[r²SCAN] HfScCu2Si2 (P21/m), +2.4% biaxial strain in the (100) plane: a-axis length = 6.376 angstrom, unit-cell parameter b = 4.021 angstrom, unit-cell parameter c = 7.374 angstrom, volumetric mass density = 7.145 g/cc, mean NN distance = 2.537 angstrom, shortest Cu nearest-neighbour distance = 2.410 angstrom